First-principles data

[PBE0] tetragonal ordered Hf0.25Zr0.5Ti0.25O2 in I-4, #82 (remark: doubtful: it includes the strain energy of another functional's geometry): mixing energy relative to HfZr3O8 and HfTi3O8 in the I-42m structure = -27.14 meV atom⁻¹